Computed values

[SCAN] fcc Ir: lattice constant a = 3.813 Å; vs experiment: a = 3.84 Å